Compound	Symmetry	Functional	Volume [Å³ per atom]
Sc6RhP2	P-62m	hybrid DFT (HSE06)	19.3
BaSrF₂Br₂	#99	MS1	24.3